Task: estimate the DFT-PBEsol result for the (010) surface of PbZrS3 (space group Pnma) (5.6 Å film).
Answer: EA 3.92 eV

Task: estimate the LAK result for an atomically thin sheet of ordered GeSe0.5S0.5.
Answer: EA 3.05 eV

Task: estimate the vdW-DF-C09 result for the (100) surface of CuAgS (space group Cmcm) (film 5.9 angstroms in thickness).
Answer: EA 3.74 eV

Task: estimate the revPBE result for the (11-20) surface of InAlPAs (space group R3m) (4.1 Å film).
Answer: EA 3.50 eV

Task: estimate the RPBE result for the (110) surface of zinc-blende GaP (space group F-43m) (15.4 Å film).
Answer: EA 4.00 eV
In experiments on the (110) surface of GaP (F-43m), the electron affinity is 3.45 eV (single crystal, (110) face, cleaved surface, approximate preliminary value, photoemission).

Q: What does rev-vdW-DF2 give for a sheet of BaPbSn2F8 (space group C2/m) (2 layers)?
A: The EA is 2.16 eV.

Q: What does HSE06@PBE give for the (100) surface of HInO2 (space group Pmn21) (film 10.0 angstroms in thickness)?
A: The EA is 4.77 eV.

Task: estimate the DFT-r2SCAN result for an atomically thin sheet of Sn3H (fluorine replacing the outermost hydrogen) (remark: doubtful: the k-points may have missed a band edge, or a crossing of bands).
Answer: EA 7.01 eV

Q: What does DFT-PBE give for a film, in (0001) orientation, of BiRb3 (about 12 Å thick, with cesium in place of the outermost rubidium)?
A: The EA is 1.84 eV.

Task: estimate the DFT-r2SCAN result for the (010) surface of Nb2O5 (space group Pmmn) (film 19.5 angstroms in thickness).
Answer: EA 4.46 eV
When Nb2O5 (phase not stated) is measured, the electron affinity is 4.33 eV.

Task: estimate the HSEsol result for an atomically thin sheet of GeSe.
Answer: EA 3.26 eV

Task: estimate the HSE06@PBE result for a sheet of SnSSe (space group P3m1) (3 layers) (remark: doubtful).
Answer: EA 5.03 eV